Calculated properties

When monoclinic Hf5Y4N10 (space group Cm, monoclinic) is calculated with DFT (r2SCAN), the net magnetization is 0.0 Bohr magnetons per atom.